{"formula": "CuCl2(001)", "case": "reaction Cu(CF3COO)* + Cl* → Cu vacancy + CuCl(CF3COO)(g) at a top Cu atom (originally bonded to 4 Cl), 1.67 nm² cell", "xc": "rev-vdW-DF2//r2SCAN+rVV10", "remark": "not checked against measurements; a lower magnetic state may exist; its electronic state is in doubt", "etch product desorption energy [eV]": 2.34}